r2SCAN gives orthorhombic GaCrS₃ in #62 (600 K) a median mean free path (MFP) of heat-conducting phonons of 52 nm, a median speed of heat-carrying phonons of 2.5 km/s and a median relaxation time τ of the heat carriers of 20 ps.
r2SCAN gives orthorhombic lithium orthothioborate in #62 (300 K) a median mean free path (MFP) of heat-conducting phonons of 30 nm, a median speed of heat-carrying phonons of 2.5 km/s and a median relaxation time τ of the heat carriers of 11 ps.
r2SCAN gives orthorhombic RhPTe in #61 (600 K) a median mean free path (MFP) of heat-conducting phonons of 52 nm, a median speed of heat-carrying phonons of 2.8 km/s and a median relaxation time τ of the heat carriers of 18 ps.
r2SCAN predicts that monoclinic zinc diarsenide (600 K) has a median mean free path (MFP) of heat-conducting phonons of 87 nm, a median speed of heat-carrying phonons of 2.3 km/s and a median relaxation time τ of the heat carriers of 33 ps.
r2SCAN gives orthorhombic Zn₂CrN₃ in #36 (600 K) a median mean free path (MFP) of heat-conducting phonons of 89 nm, a median speed of heat-carrying phonons of 3.2 km/s and a median relaxation time τ of the heat carriers of 23 ps.
r2SCAN+rVV10 predicts that trigonal La₂TeS₂ in #164 (300 K) has a median mean free path (MFP) of heat-conducting phonons of 35 nm, a median speed of heat-carrying phonons of 2.0 km/s and a median relaxation time τ of the heat carriers of 16 ps.
r2SCAN gives CoGa2S4 in I-42m (at 300 K) a median mean free path (MFP) of heat-conducting phonons of 140 nm, a median speed of heat-carrying phonons of 2.7 km/s and a median relaxation time τ of the heat carriers of 40 ps.
r2SCAN gives ilmenite zinc metastannate (600 K) a median mean free path (MFP) of heat-conducting phonons of 18 nm, a median speed of heat-carrying phonons of 3.2 km/s and a median relaxation time τ of the heat carriers of 4.6 ps.